Simulation summary

When Al segregated on the Si site at the C49-TiSi2(021)/Si(110) contact interface (1.19×10¹⁴ per cm²) is calculated with DFT (r2SCAN) (remark: an idealized interface; this method failed its lab check), the Schottky barrier height for electrons is 0.52 eV and the Schottky barrier height to p-type material, φBp is 0.26 eV.